Calculated properties

compound, theory, remark, glass-limit thermal conductivity at room temperature from Cahill's formula [W/m-K], Cahill–Pohl κ_min in the high-temperature limit [W/m-K], compressional wave velocity [km/s], transverse sound velocity [km/s]
melt-quenched amorphous silicon aluminum yttrium oxynitride (Si₀.₈₁Al₀.₁₂Y₀.₀₇O₀.₄₈₇N₀.₉₄₅), r2SCAN+rVV10, a learned potential made the glass, 1.4, 2.0, 8.55, 4.85
melt-quenched amorphous silicon calcium oxynitride (Si₀.₈₆Ca₀.₁₄O₀.₅₈₉N₀.₈₄₇), r2SCAN+rVV10, a learned potential made the glass, 1.4, 1.8, 8.13, 4.62
melt-quenched amorphous Nb₀.₄Hf₀.₃La₀.₂Ti₀.₁O₂.₁, r2SCAN+rVV10, a learned potential made the glass, 0.85, 0.94, 4.76, 2.41
melt-quenched amorphous In₀.₃₈Zn₀.₃₄Hf₀.₂₈O₁.₄₇, r2SCAN+rVV10, a learned potential made the glass, 0.87, 0.96, 4.70, 2.36
amorphous Bi66Pb34 oxide, r2SCAN+rVV10, a learned potential made the glass; the cells have voids, 0.34, 0.35, 2.21, 1.20
amorphous Ge33S31Te29Se7, r2SCAN+rVV10, a learned potential made the glass; its conductivities tend to be high, 0.29, 0.30, 2.47, 1.38
melt-quenched amorphous Si₀.₆₄Ti₀.₂₅Al₀.₁₁O₁.₉₄, r2SCAN+rVV10, a learned potential made the glass, 1.0, 1.1, 5.53, 3.34
melt-quenched amorphous silicon magnesium oxynitride (Si₀.₈₁Mg₀.₁₉O₀.₄₁₇N₀.₉₂₉), r2SCAN+rVV10, a learned potential made the glass, 1.5, 2.1, 8.83, 5.16
melt-quenched amorphous Se₀.₆₄In₀.₁₉Si₀.₁₇, r2SCAN+rVV10, a learned potential made the glass; its conductivities tend to be high, 0.30, 0.30, 2.48, 1.36
a-Ta22Zr7.7O70.3, r2SCAN+rVV10, a learned potential made the glass, 0.83, 0.90, 4.37, 2.36
melt-quenched amorphous La₀.₄Ta₀.₃₅Al₀.₂₅O₁.₈₅, r2SCAN+rVV10, a learned potential made the glass, 0.85, 0.93, 4.73, 2.45
melt-quenched amorphous Te₀.₇₃As₀.₁Ge₀.₀₉In₀.₀₈, r2SCAN+rVV10, a learned potential made the glass; its conductivities tend to be high, 0.23, 0.23, 2.16, 1.14
melt-quenched amorphous Hf₀.₄₂Ti₀.₃₅La₀.₁₈Si₀.₀₅O₁.₉₁, r2SCAN+rVV10, a learned potential made the glass, 0.91, 1.0, 4.83, 2.51
melt-quenched amorphous silicon calcium oxynitride (Si₀.₉₄Ca₀.₀₆O₁.₂₄₈N₀.₄₆₁), r2SCAN+rVV10, a learned potential made the glass; the cells have voids, 1.2, 1.4, 6.64, 3.94
amorphous Hf60Y34Si6 oxide, r2SCAN+rVV10, a learned potential made the glass, 0.93, 1.0, 4.96, 2.61
melt-quenched amorphous Al₀.₃₉Ta₀.₃₁Ti₀.₃O₁.₉₆, r2SCAN+rVV10, a learned potential made the glass, 1.1, 1.2, 5.55, 3.06
"melt-quenched amorphous zinc indium gallium oxide (In/(Zn+In+Ga) = 0.29, Ga/(Zn+In+Ga) = 0.14)", r2SCAN+rVV10, a learned potential made the glass, 0.92, 1.0, 5.00, 2.45
amorphous Ge32Si26Ti22Ta20 oxide, r2SCAN+rVV10, a learned potential made the glass, 0.82, 0.89, 4.36, 2.52
melt-quenched amorphous Hf₀.₆₁Nb₀.₃₉O₂.₂, r2SCAN+rVV10, a learned potential made the glass, 0.85, 0.93, 4.49, 2.38
melt-quenched amorphous Si₀.₆₈H₀.₁₄O₀.₁N₀.₀₈ (2.371 g/cm3), r2SCAN+rVV10, a learned potential made the glass, 1.1, 1.4, 7.25, 4.12
"melt-quenched amorphous silicon-carbon (14 at.% Si and 86 at.% C, 2.737 g/cm3)", r2SCAN+rVV10, a learned potential made the glass, 1.8, 3.4, 11.9, 6.80
melt-quenched amorphous Si₀.₈₈Al₀.₁₂Ox, r2SCAN+rVV10, a learned potential made the glass; the cells have voids, 1.1, 1.2, 5.93, 3.63
amorphous Si57Ca22Al21 oxynitride with 21% N, r2SCAN+rVV10, a learned potential made the glass, 1.2, 1.4, 6.58, 3.69
melt-quenched amorphous Te₀.₇₁As₀.₂₉, r2SCAN+rVV10, a learned potential made the glass; its conductivities tend to be high, 0.23, 0.23, 2.14, 1.13